HgF in I4/mmm, tetragonal, at p = 1.5 GPa; PET-OMat-S+D3(BJ) (machine-learned potential); lowest optical phonon at the zone centre (negative if imaginary) 41.58 cm⁻¹